Simulation summary

MACE-MPA-0 (machine-learned potential) run on CdZn7 [Fm-3m] finished: C11 = 89.88 GPa, C12 = 45.88 GPa, C44 = -3.09 GPa